Simulation summary

Q: What does HSE06 on r2SCAN+rVV10 geometries give for a perovskite-type SrTiO₃/SrZrO₃ superlattice with (111) interfaces (alternating 2 and 2 cation planes, zero stress) (remark: not checked against measurements)?
A: The total energy relative to the perovskite end members (0.5 SrTiO₃ + 0.5 SrZrO₃) is 92.8 meV per formula unit.